DFT results

When Ge2MgO5Zr (P3m1) is calculated with rVV10, the enthalpy of formation is -2.1 eV atom⁻¹.
We ran PBEsol on Au6BSi2 (P-62m) and found that its enthalpy of formation is 0.2 eV atom⁻¹.